Simulation summary

1. Al9Mg3NO15 (Pm, no. 6): r²SCAN single-particle level of the hole polaron measured from the VBM 2.43 eV, STH binding energy 1.091 eV
2. As2O7Sr2 (P-1, no. 2): r²SCAN single-particle level of the hole polaron measured from the VBM 2.27 eV, STH binding energy 1.016 eV
3. calcite-type ScBO3 (R-3c): r²SCAN+rVV10 single-particle level of the hole polaron measured from the VBM 1.91 eV, STH binding energy 0.709 eV
4. KLiS2Zn (I-4m2, no. 119): r²SCAN single-particle level of the hole polaron measured from the VBM 0.64 eV, STH binding energy 0.085 eV
5. B2MgO4 (C2/c, no. 15): r²SCAN single-particle level of the hole polaron measured from the VBM 2.35 eV, STH binding energy 0.906 eV
6. O3-NaO2Sc: r²SCAN single-particle level of the hole polaron measured from the VBM 1.36 eV, STH binding energy 0.36 eV, O-site self-trapped hole (STH) level above the valence band edge 1.36 eV
7. CdMg2S2Se (Cmc21, no. 36): r²SCAN single-particle level of the hole polaron measured from the VBM 1.40 eV, STH binding energy 0.32 eV
8. CdLi2O4Si (Pmn21, no. 31): r²SCAN single-particle level of the hole polaron measured from the VBM 1.82 eV, STH binding energy 0.58 eV
9. thortveitite-type In2O7Si2: r²SCAN single-particle level of the hole polaron measured from the VBM 2.25 eV, STH binding energy 0.91 eV
10. Bi2TeO6 (C2/c): r²SCAN single-particle level of the hole polaron measured from the VBM 1.18 eV, STH binding energy 0.45 eV
11. BaCa2O3 (P-3m1, no. 164): r²SCAN single-particle level of the hole polaron measured from the VBM 1.32 eV, STH binding energy 0.414 eV
12. Al4F3Ge2HO9 (Pc, no. 7): r²SCAN single-particle level of the hole polaron measured from the VBM 2.30 eV, STH binding energy 0.945 eV
13. Ba3Br2CaP2 (Cm, no. 8): r²SCAN single-particle level of the hole polaron measured from the VBM 0.71 eV, STH binding energy 0.33 eV
14. TlTeF5 (Pnma): r²SCAN+rVV10 single-particle level of the hole polaron measured from the VBM 2.64 eV, STH binding energy 1.007 eV
15. Ag2Al2S3Te (C2, no. 5): r²SCAN single-particle level of the hole polaron measured from the VBM 0.36 eV, STH binding energy 0.075 eV
16. Cs2F5Sm (Pnma, no. 62): r²SCAN single-particle level of the hole polaron measured from the VBM 4.61 eV, STH binding energy 1.76 eV, energy barrier for small-polaron hopping of holes 0.336 eV
17. La2Si3O9 (P63/m): r²SCAN single-particle level of the hole polaron measured from the VBM 2.06 eV, STH binding energy 0.76 eV
18. beta-GeS2 (P21/c): r²SCAN+rVV10 single-particle level of the hole polaron measured from the VBM 0.39 eV, STH binding energy 0.053 eV
19. BF7S (Pnma, no. 62): r²SCAN+rVV10 single-particle level of the hole polaron measured from the VBM 5.69 eV, STH binding energy 2.151 eV
20. Cd(C4H3O2N2)Cl·H2O (P21/c): r²SCAN+rVV10 single-particle level of the hole polaron measured from the VBM 1.20 eV, STH binding energy 0.54 eV
21. NaBa3BiO6 (R-3c): r²SCAN single-particle level of the hole polaron measured from the VBM 1.68 eV, STH binding energy 0.509 eV
22. Ba3O9W2 (R-3c, no. 167): r²SCAN single-particle level of the hole polaron measured from the VBM 2.22 eV, STH binding energy 0.821 eV
23. Ca2Ge7O16 (P-4b2, no. 117): r²SCAN single-particle level of the hole polaron measured from the VBM 2.43 eV, STH binding energy 0.884 eV
24. Mg2ScSbO6 (R3): r²SCAN single-particle level of the hole polaron measured from the VBM 2.08 eV, STH binding energy 0.791 eV
25. LiMoO6Sb (Pna21, no. 33): r²SCAN single-particle level of the hole polaron measured from the VBM 2.15 eV, STH binding energy 0.775 eV
26. LiTa3O8 (C2/c): r²SCAN single-particle level of the hole polaron measured from the VBM 2.18 eV, STH binding energy 0.77 eV
27. beta-O4SiSr2: r²SCAN single-particle level of the hole polaron measured from the VBM 2.66 eV, STH binding energy 1.06 eV, O-site self-trapped hole (STH) level above the valence band edge 2.66 eV
28. F6ORa4 (P42/nmc, no. 137): r²SCAN single-particle level of the hole polaron measured from the VBM 2.19 eV, STH binding energy 1.087 eV
29. melilite-type Ca2O7Si2Zn: r²SCAN single-particle level of the hole polaron measured from the VBM 2.29 eV, STH binding energy 0.931 eV
30. NaBa3TaO6 (R-3c): r²SCAN single-particle level of the hole polaron measured from the VBM 1.92 eV, STH binding energy 0.678 eV
31. Ba3I3Sb (I4132, no. 214): r²SCAN+rVV10 single-particle level of the hole polaron measured from the VBM 0.63 eV, STH binding energy 0.222 eV
32. Ba4Ti3O10 (Fmm2): r²SCAN single-particle level of the hole polaron measured from the VBM 1.24 eV, STH binding energy 0.42 eV, O-site self-trapped hole (STH) level above the valence band edge 1.24 eV